Calculated properties

Crystal & System & Theory & Remark & TS energy vs. gas-phase reactant [eV] \\
\hline
reaction HCOOH* → HCO* + OH* on Ru(10-15) precovered with 2.4 Me-amd per nm² & 1.69 nm² cell, Me-amd: N,N'-dimethylacetamidinate & RPBE//rev-vdW-DF2 & any barrier to entering the layer is left out & 0.84 \\
dissociation of adsorbed CH₃CH₂OH into adsorbed CH₂CH₂OH and H on Mo(110) with 1.7 preadsorbed ethylbenzene molecules per nm² & 1.75 nm² cell, PhEt: ethylbenzene & RPBE//rev-vdW-DF2 & the search may have missed a lower arrangement of the layer; any barrier to entering the layer is left out & 1.18 \\